monoclinic CeGd₃S₄ (cerium gadolinium sulfide) [C2/m, #12]
functional: r2SCAN
⟨q_Bader⟩(Ce): 1.50 e
⟨q_Bader⟩(Gd): 1.62 e
⟨q_Bader⟩(S): -1.59 e

triclinic Ni₆O₇ (nickel oxide) [P1̄, #2]
functional: r2SCAN+U
⟨q_Bader⟩(Ni): 1.36 e
⟨q_Bader⟩(O): -1.16 e

cubic Sr₄ScTi₃O₁₂ (strontium scandium titanium oxide) [Im3̄m, #229]
functional: r2SCAN
⟨q_Bader⟩(Sr): 1.64 e
⟨q_Bader⟩(Sc): 2.07 e
⟨q_Bader⟩(Ti): 2.34 e
⟨q_Bader⟩(O): -1.30 e

ErSi2 [I41/amd]
functional: r2SCAN
⟨q_Bader⟩(Er): 1.55 e
⟨q_Bader⟩(Si): -0.78 e

low-cristobalite GaPO₄
functional: r2SCAN
⟨q_Bader⟩(Ga): 2.07 e
⟨q_Bader⟩(P): 3.91 e
⟨q_Bader⟩(O): -1.50 e

monoclinic RhSnS₄ (rhodium tin sulfide) [C2/m, #12]
functional: r2SCAN+rVV10
⟨q_Bader⟩(Rh): 0.63 e
⟨q_Bader⟩(Sn): 1.61 e
⟨q_Bader⟩(S): -0.56 e

rhombohedral CaUAs₂ (calcium uranium arsenide) [R3̄m, #166]
functional: r2SCAN+rVV10
⟨q_Bader⟩(Ca): 1.44 e
⟨q_Bader⟩(U): 1.74 e
⟨q_Bader⟩(As): -1.59 e

monoclinic Sc₆Ge₂PSe₃ [C2/m, #12]
functional: r2SCAN
⟨q_Bader⟩(Sc): 1.64 e
⟨q_Bader⟩(Ge): -1.87 e
⟨q_Bader⟩(P): -1.87 e
⟨q_Bader⟩(Se): -1.42 e